Within transition-state theory on r2SCAN+rVV10 with PBEsol's prefactor, an isolated Co atom adsorbed at the B-type ledge of Rh(111) (triangular microfacet geometry) (remark: this method missed its lab check on barriers; the slab's magnetism may be an artefact; the prefactor is assumed, and may be tenfold off) is found to have a step-edge exchange rate per path for adatom descent at 25 °C of 2.3e+06 s⁻¹, a step-edge exchange rate per path for adatom descent at 100 °C of 3.9e+07 s⁻¹, a step-edge exchange rate per path for adatom descent at 250 °C of 9.9e+08 s⁻¹ and a step-edge exchange rate per path for adatom descent at 400 °C of 5.9e+09 s⁻¹.